Calculated properties

Crystal & System & Method & Remark & C_Q (e²qQ/h) of ¹¹⁵In [MHz] \\
\hline
a-In-Ga-O (cation ratio In:Ga = 2:1) & In atom (bonded to 5 O and 1 H; to 5 O without the defect; 1.98 Å from the defect) at interstitial H (charge -1; as H on metal; nearest metals In at 1.8 Å, In at 2.0 Å, Ga at 2.7 Å, In at 3.5 Å and In at 3.6 Å) & LAK on r2SCAN geometries & such values missed their lab check, which had only other elements; a learned potential made the glass; usually not the lowest form at this charge; includes a lasting rearrangement of the glass & -220 \\